First-principles data

PBE0-D3(BJ) predicts that the gas-phase reaction Zr(NMe2)3(NEt2) → Zr(NMe2)3 + NEt2 has an initial-state Zr-N bond length for the ligand that is lost of 2.051 angstrom, a total Wiberg-Mayer bond order to the leaving ligand of 0.94, a relaxed force constant (1/compliance constant) of the scissile bond of 272 N/m, a q_Bader(LG), reactant (LG = leaving group) of -0.59 e and a vertical electronic dissociation energy (unrelaxed fragments) of 399 kJ mol⁻¹.
PBE0-D3(BJ) predicts that the gas-phase reaction Zr(NMe2)4(py) → Zr(NMe2)4 + pyridine (py: pyridine) has an initial-state Zr-N bond length for the ligand that is lost of 2.539 angstrom, a total Wiberg-Mayer bond order to the leaving ligand of 0.22, a relaxed force constant (1/compliance constant) of the scissile bond of 54 N/m, a q_Bader(LG), reactant (LG = leaving group) of 0.02 e and a vertical electronic dissociation energy (unrelaxed fragments) of 89 kJ mol⁻¹.